DFT results

Compound & Symmetry & System & Method & Result \\
\hline
Ba2La2NiTe2O12 & R-3 & at 600 K & r²SCAN+U & cubic forces at classical thermal displacements percent of harmonic 21; four phonon percent of heat carrying phonons scattering 12; tunnelling percent of conductivity 27 \\
Ba2Ca2Cu3HgO8 & P4/mmm & at 300 K & DFT (r2SCAN) & cubic forces at classical thermal displacements percent of harmonic 20; four phonon percent of heat carrying phonons scattering 10; tunnelling percent of conductivity 10 \\
columbite-type nickel(II) metavanadate & - & calculated at 300 K & r²SCAN+U & cubic forces at classical thermal displacements percent of harmonic 14; four phonon percent of heat carrying phonons scattering 5; tunnelling percent of conductivity 12 \\
olivine-type CaYGaO$_{4}$ & - & calculated at 300 K & DFT (r2SCAN) & cubic forces at classical thermal displacements percent of harmonic 17; four phonon percent of heat carrying phonons scattering 3; tunnelling percent of conductivity 5 \\
magnesium thioaluminate & R$\bar{3}$m, rhombohedral & calculated at 600 K & r²SCAN+rVV10 & cubic forces at classical thermal displacements percent of harmonic 24; four phonon percent of heat carrying phonons scattering 12; tunnelling percent of conductivity 3 \\
Mg$_{2}$ScTaO$_{6}$ & R3, rhombohedral & calculated at 300 K & DFT (r2SCAN) & cubic forces at classical thermal displacements percent of harmonic 14; four phonon percent of heat carrying phonons scattering 3; tunnelling percent of conductivity 4 \\
Pd$_{2}$SnO$_{6}$ & C2/m, monoclinic & calculated at 600 K & r²SCAN+rVV10 & cubic forces at classical thermal displacements percent of harmonic 18; four phonon percent of heat carrying phonons scattering 8; tunnelling percent of conductivity 2 \\
Ni(O$_{2}$)F & C222$_{1}$, orthorhombic & calculated at 300 K & r²SCAN+U & cubic forces at classical thermal displacements percent of harmonic 17; four phonon percent of heat carrying phonons scattering 25; tunnelling percent of conductivity 20 \\
Nd$_{2}$SnS$_{5}$ & Pbam, orthorhombic & calculated at 300 K & DFT (r2SCAN) & cubic forces at classical thermal displacements percent of harmonic 17; four phonon percent of heat carrying phonons scattering 6; tunnelling percent of conductivity 7 \\
BiScSe3 & P21/m & at 600 K & r²SCAN+rVV10 & cubic forces at classical thermal displacements percent of harmonic 28; four phonon percent of heat carrying phonons scattering 16; tunnelling percent of conductivity 18 \\
Ga$_{5}$As$_{3}$Se$_{3}$ & Pmm2, orthorhombic & calculated at 600 K & r²SCAN+rVV10 & cubic forces at classical thermal displacements percent of harmonic 24; four phonon percent of heat carrying phonons scattering 23; tunnelling percent of conductivity 3 \\
CaTaWO6 & P42nm & at 300 K & r²SCAN+U & cubic forces at classical thermal displacements percent of harmonic 14; four phonon percent of heat carrying phonons scattering 7; tunnelling percent of conductivity 7 \\
MgTiTeO$_{6}$ & P$\bar{3}$1c, trigonal & calculated at 300 K & DFT (r2SCAN) & cubic forces at classical thermal displacements percent of harmonic 13; four phonon percent of heat carrying phonons scattering 6; tunnelling percent of conductivity 6 \\
CaSnTeO$_{6}$ & P312, trigonal & calculated at 600 K & DFT (r2SCAN) & cubic forces at classical thermal displacements percent of harmonic 19; four phonon percent of heat carrying phonons scattering 7; tunnelling percent of conductivity 6 \\
strontium oxyorthosilicate & P4/ncc, tetragonal & calculated at 300 K & DFT (r2SCAN) & cubic forces at classical thermal displacements percent of harmonic 15; four phonon percent of heat carrying phonons scattering 17; tunnelling percent of conductivity 28 \\
Sr(VO)$_{2}$(PO$_{4}$)$_{2}$ & Fdd2, orthorhombic & calculated at 300 K & r²SCAN+U & cubic forces at classical thermal displacements percent of harmonic 13; four phonon percent of heat carrying phonons scattering 7; tunnelling percent of conductivity 11 \\
CdInSbS & R3m & at 600 K & r²SCAN+rVV10 & cubic forces at classical thermal displacements percent of harmonic 29; four phonon percent of heat carrying phonons scattering 40; tunnelling percent of conductivity 3 \\
Chevrel-phase Mo$_{3}$S$_{4}$ & - & calculated at 300 K & DFT (r2SCAN) & cubic forces at classical thermal displacements percent of harmonic 17; four phonon percent of heat carrying phonons scattering 2; tunnelling percent of conductivity 2 \\
ZnBe$_{2}$Se$_{3}$ & Cc, monoclinic & calculated at 600 K & DFT (r2SCAN) & cubic forces at classical thermal displacements percent of harmonic 24; four phonon percent of heat carrying phonons scattering 12; tunnelling percent of conductivity 2 \\
double perovskite Ca2MnWO6 & - & temperature: 600 K & r²SCAN+U & cubic forces at classical thermal displacements percent of harmonic 23; four phonon percent of heat carrying phonons scattering 15; tunnelling percent of conductivity 35 \\
rubidium niobate & P$\bar{1}$, triclinic & calculated at 300 K & DFT (r2SCAN) & cubic forces at classical thermal displacements percent of harmonic 15; four phonon percent of heat carrying phonons scattering 16; tunnelling percent of conductivity 39 \\
Co$_{2}$FeGeO$_{6}$ & R3, rhombohedral & calculated at 600 K & r²SCAN+U & cubic forces at classical thermal displacements percent of harmonic 20; four phonon percent of heat carrying phonons scattering 7; tunnelling percent of conductivity 7 \\
NdBi$_{2}$O$_{4}$Br & P4/mmm, tetragonal & calculated at 600 K & DFT (r2SCAN) & cubic forces at classical thermal displacements percent of harmonic 22; four phonon percent of heat carrying phonons scattering 20; tunnelling percent of conductivity 11 \\
SnGe$_{7}$Te$_{8}$ & R3m, rhombohedral & calculated at 300 K & r²SCAN+rVV10 & cubic forces at classical thermal displacements percent of harmonic 23; four phonon percent of heat carrying phonons scattering 12 \\
Cu$_{2}$CdGeSe$_{2}$S$_{2}$ & Fmm2, orthorhombic & calculated at 300 K & DFT (r2SCAN) & cubic forces at classical thermal displacements percent of harmonic 22; four phonon percent of heat carrying phonons scattering 17; tunnelling percent of conductivity 3 \\
cupric selenite & P2$_{1}$/c, monoclinic & calculated at 600 K & r²SCAN+rVV10 & cubic forces at classical thermal displacements percent of harmonic 23; four phonon percent of heat carrying phonons scattering 14; tunnelling percent of conductivity 22 \\
Ca$_{2}$BiSbO$_{6}$ & R3, rhombohedral & calculated at 300 K & DFT (r2SCAN) & cubic forces at classical thermal displacements percent of harmonic 17; four phonon percent of heat carrying phonons scattering 5; tunnelling percent of conductivity 9 \\
NdHo$_{3}$S$_{6}$ & P2$_{1}$/m, monoclinic & calculated at 300 K & DFT (r2SCAN) & cubic forces at classical thermal displacements percent of harmonic 17; four phonon percent of heat carrying phonons scattering 5; tunnelling percent of conductivity 6 \\
LaBiO$_{3}$ & Pnma, orthorhombic & calculated at 300 K & DFT (r2SCAN) & cubic forces at classical thermal displacements percent of harmonic 18; four phonon percent of heat carrying phonons scattering 8; tunnelling percent of conductivity 12 \\
HfGe2 & Cmcm & at 600 K & DFT (r2SCAN) & cubic forces at classical thermal displacements percent of harmonic 21; four phonon percent of heat carrying phonons scattering 14; tunnelling percent of conductivity 3 \\
clinopyroxene CaMnSi$_{2}$O$_{6}$ & - & calculated at 600 K & r²SCAN+U & cubic forces at classical thermal displacements percent of harmonic 20; four phonon percent of heat carrying phonons scattering 19; tunnelling percent of conductivity 27 \\
SrGe3S4 & Pm & at 300 K & DFT (r2SCAN) & cubic forces at classical thermal displacements percent of harmonic 20; four phonon percent of heat carrying phonons scattering 12; tunnelling percent of conductivity 9 \\